When rhombohedral NiCo3AgNb (space group R3m) (+1.5% biaxial strain in the (0001) plane) is calculated with DFT-r2SCAN, the relative change in the (0001) interplanar spacing is -1.004 %.
When Ca4PbTe5 (space group I4/mmm) (+1.8% shear strain between [100] and [001]) is calculated with DFT-HSE06, the min. optical phonon freq. at Γ (imag. as negative) is 28.83 cm⁻¹.